{"formula": "Tl3AsSeS2", "sg": "Cm", "xc": "DFT (PBEsol)", "remark": "doubtful", "mean high-frequency relative permittivity": 12.71, "direction-averaged n(0)": 3.565}